According to r²SCAN, CaGa8 (I4/mmm) has a real part of the relative permittivity at 633 nm of -44 and an imaginary part of the dielectric constant at a wavelength of 633 nm of 40.